Calculated properties

Compound, Symmetry, System, Functional, Minimum Ru–P interatomic distance in charge state +1 [angstrom], "Distance of the Ru atom from the lattice site, charge +1 [angstrom]", Minimum Ru–P interatomic distance in charge state 0 [angstrom], "Distance of the Ru atom from the lattice site, charge 0 [angstrom]", Minimum Ru–P interatomic distance in charge state -1 [angstrom], "Distance of the Ru atom from the lattice site, charge -1 [angstrom]"
InAl3P4, P-43m, "substitutional Ru on the In site, chemically ordered alloy", r²SCAN, 2.30, 0.01, 2.31, 0.08, 2.34, 0.00